First-principles data

Task: estimate the rev-vdW-DF2 result for the band of the Hf-O stretch of OH bonded to Hf (mixed with the motion of the slab's own bonds; the highest in wavenumber of 3 such; one mode per cell) at the reacting site before the step Hf-O-H* + TiCl4 → Hf-O-TiCl3* + HCl (earlier: HfCl4 binds at O-H and loses Cl as HCl, then H2O replaces the grafted group's Cl with OH, releasing HCl (three times)) on OH-terminated α-cristobalite SiO2(101) with 4.9 single Si-OH groups per nm² (lateral cell size 1.6 nm²) (remark: not checked against measurements; less sure, as it couples to atoms that were held).
Answer: IR band intensity per simulation cell (electric field along the surface normal) 36 km/mol